Calculated properties

Compound	Symmetry	System	Functional	Remark	Result	lab value
tetragonal PbGeTe4	I422, No. 97	+1% equibiaxial strain in (001), other strain components zero	OFR2	-	density of states within about 0.2 eV of the Fermi level 0.158 states/eV per atom; energy relative to the unstrained cell 1.949 meV/atom; mean in-plane stress, positive in tension 1.187 GPa	-
Zr4SnC2Se	P-6m2	-	DFT (r2SCAN)	-	resistivity from phonons at 300 K (in the basal plane) 21.57 μΩ cm; electron-phonon coupling constant λ 0.406; electrons' mean free path at 300 K 7.231 nm	-
tetragonal CuIn3Sb2Te2	P-4m2, No. 115	-	DFT (r2SCAN)	-	lowest optical phonon at the zone centre (negative if imaginary) 36.40 cm⁻¹	-
tetragonal V4Au	I4/m, No. 87	-	r2SCAN+SOC	-	volume 13.9 Å³ per atom	-
orthorhombic LaYGaSi	Amm2, No. 38	-	DFT (PBEsol)	-	theoretical band gap 0.00 eV	-
trigonal Zr2Au4ZnAl	P-3m1, No. 164	-	DFT-LDA	-	density of states within about 0.2 eV of the Fermi level 0.490 states/eV per atom	-
trigonal barium disilicide	P-3m1, No. 164	-1.2% [0001] uniaxial strain	hybrid DFT (HSE06)	-	lowest optical phonon at the zone centre (negative if imaginary) 143.6 cm⁻¹	-
hexagonal NbCu3	P6_3/mmc, No. 194	-	PET-OMat-S (machine-learned potential)	-	lowest optical phonon at the zone centre (negative if imaginary) 59.41 cm⁻¹	-
orthorhombic TiHf2	Cmmm, No. 65	-	DFT (PBEsol)	-	volume 19.8 Å³ per atom	-
rhombohedral Ga7P3As2Sb2	R3m, No. 160	-	PET-OMat-S (machine-learned potential)	without LO-TO splitting	highest zone-center phonon 347 cm⁻¹	-
orthorhombic Rb3K3OTe2	Fmm2, No. 42	-	hybrid DFT (HSE06)	-	volume 36.5 Å³ per atom	-
tetragonal AgInSn2	P4/mmm, No. 123	[100]–[001] shear strain: +6.75%	DFT (r2SCAN)	-	lowest optical phonon at the zone centre (negative if imaginary) 15.21 cm⁻¹	-
SrPdTe	I41md	-	DFT (PBEsol)	-	elastic constant C44 18.33 GPa; Poisson's ratio (Hill average) 0.338; longitudinal speed of sound in a polycrystal 3.735 km/s; transverse speed of sound in a polycrystal 1.849 km/s; elastic Debye temperature 207.6 K	-
orthorhombic Ag3Sb	Pmmn, No. 59	-	DFT (r2SCAN)	-	theoretical band gap 0.00 eV	Ag3Sb (phase not stated): band gap = 0 eV (metallic, no gap)
tetragonal K2PF5	I4mm, No. 107	-	DFT (PBEsol)	-	bulk modulus 20 GPa	-
triclinic HgGaAlTeS2Se	P1, No. 1	-	SevenNet-l3i5+D3(BJ) (machine-learned potential)	-	shear modulus (Hill average) 15.86 GPa; Young's modulus (Hill average) 41.77 GPa; highest zone-centre vibration of the computed cell 431.2 cm⁻¹; energy of mixing from HgGaAlS3Se and HgGaAlTe3Se in the P1 structure 13.21 meV/atom; Poisson's ratio (Hill average) 0.317; longitudinal speed of sound in a polycrystal 3.348 km/s	-